First-principles data

Formula & Case & Method & Remark & Result \\
\hline
an O vacancy holding one H in amorphous In-Sb oxide (In:Sb = 5:1) & Fermi level at the conduction band minimum, against ½O2 and ½H2 & r²SCAN & a learned potential made the glass; not checked against measurements; some of its traps are shallow in r2SCAN, and may ionise in a larger cell & standard deviation over sites of the formation energy (charge -1) 0.19 eV \\
H interstitial in amorphous In-Si-O (In:Si = 14:1) & electron chemical potential at the CBM, ½H$_{2}$ as the reservoir & HSE & a learned potential made the glass; not checked against measurements & standard deviation over sites of the formation energy (charge +1) 0.16 eV; standard deviation over sites of the formation energy (charge -1, counting only the hydride at -1) 0.30 eV \\
O vacancy capturing one H in amorphous In-Mg-O (In:Mg = 5:1) & E$_{F}$ = CBM, chemical-potential references ½O$_{2}$, ½H$_{2}$ & r²SCAN & a learned potential made the glass; not checked against measurements; only 6 of 12 sites gave a value; some of its traps are shallow in r2SCAN, and may ionise in a larger cell & standard deviation over sites of the formation energy (charge -1) 0.80 eV \\
Cl on O's site in amorphous Ga-Zn oxide (Ga:Zn = 1:5) & Fermi level at the conduction band minimum, against ½Cl2 and ½O2 & r²SCAN & a learned potential made the glass; not checked against measurements & standard deviation over sites of the formation energy (charge +1) 0.67 eV \\
oxygen vacancy in amorphous indium–gallium–zinc oxide (In:Ga:Zn atomic ratio 2:1:2) & electron chemical potential at the CBM, ½O$_{2}$ as the reservoir & DD-PBE0 & a learned potential made the glass; not checked against measurements & standard deviation over sites of the formation energy (charge +2) 0.58 eV \\
an O vacancy holding one H in amorphous In-Al-Zn oxide (In:Al:Zn = 3:1:2) & Fermi level at the conduction band minimum, against ½O2 and ½H2 & HSE & a learned potential made the glass; not checked against measurements & standard deviation over sites of the formation energy (charge +1) 0.59 eV \\
oxygen interstitial in a-In$_{2}$O$_{3}$ & electron chemical potential at the CBM, ½O$_{2}$ as the reservoir & r²SCAN & a learned potential made the glass; not checked against measurements, and a related check on crystals missed & standard deviation over sites of the formation energy (charge -2) 0.35 eV \\
nitrogen incorporated in place of oxygen in an amorphous Ga-Zn-O network (Ga-to-Zn ratio of 5 to 1) & E$_{F}$ = CBM, chemical-potential references ½N$_{2}$, ½O$_{2}$ & DD-PBE0 & a learned potential made the glass; not checked against measurements, and a related check on crystals missed & standard deviation over sites of the formation energy (charge +1) 0.47 eV; standard deviation over sites of the formation energy (charge -1) 0.23 eV \\
oxygen vacancy in amorphous indium–tungsten–zinc oxide (In:W:Zn atomic ratio 3:1:2) & electron chemical potential at the CBM, ½O$_{2}$ as the reservoir & HISS & a learned potential made the glass; not checked against measurements; single trapped electrons weren't searched, and may be lower in hybrids; some of its traps are shallow in r2SCAN, and may ionise in a larger cell; at some sites another trap is over 1 eV lower & standard deviation over sites of the formation energy (charge 0) 0.46 eV \\
O vacancy filled by one H in amorphous Al-Sn-Zn oxide, Al:Sn:Zn atomic ratio 1:2:4 & E$_{F}$ = CBM, chemical-potential references ½O$_{2}$, ½H$_{2}$ & HSE & a learned potential made the glass; not checked against measurements & standard deviation over sites of the formation energy (charge +1) 0.19 eV \\
interstitial H in amorphous In-Sn oxide (In:Sn = 9:1) & Fermi level at the conduction band minimum, against ½H2 & r²SCAN & a learned potential made the glass; not checked against measurements; some of its traps are shallow in r2SCAN, and may ionise in a larger cell & standard deviation over sites of the formation energy (charge -1) 0.51 eV \\
O vacancy filled by one H in amorphous In-Ga-Sn oxide, In:Ga:Sn atomic ratio 1:1:1 & E$_{F}$ = CBM, chemical-potential references ½O$_{2}$, ½H$_{2}$ & r²SCAN & a learned potential made the glass; not checked against measurements & standard deviation over sites of the formation energy (charge +1) 0.21 eV \\
an O vacancy in amorphous In-Hf-Zn oxide (In:Hf:Zn = 3:1:2) & Fermi level at the conduction band minimum, against ½O2 & HISS & a learned potential made the glass; not checked against measurements & standard deviation over sites of the formation energy (charge +2) 0.69 eV \\
oxygen vacancy in amorphous indium–silicon–zinc oxide (In:Si:Zn atomic ratio 3:1:2) & electron chemical potential at the CBM, ½O$_{2}$ as the reservoir & HSE & a learned potential made the glass; not checked against measurements & standard deviation over sites of the formation energy (charge +2) 0.63 eV \\